Simulation summary

## niobium monoarsenide (I4₁md), free-standing (100) slab, 0.69 nm thick,, 4 atomic planes, ordered array of 2.4 Cl adatoms per nm² on the upper surface, at 300 K, current flow in the [010] direction
PBEsol + non-self-consistent spin-orbit coupling on rescaled r²SCAN geometries results
remark: not checked against measurements; a slightly lower magnetic state may exist; for the clean film: a slightly lower magnetic state may exist
ballistic conductance normalised by that of the bare film for the same transport direction: 0.742